At the HSE06 level, Br on O's site in cubic Sc2O3 (Ia-3) shows a shortest Br–O bond length, q = +5 of 1.71 Å, a Br displacement from the ideal lattice site, charge state +5 of 1.84 Å, a shortest Br–O bond length, q = +3 of 1.80 Å, a Br displacement from the ideal lattice site, charge state +3 of 0.75 Å, a shortest Br–O bond length, q = +2 of 2.29 Å and a Br displacement from the ideal lattice site, charge state +2 of 0.58 Å.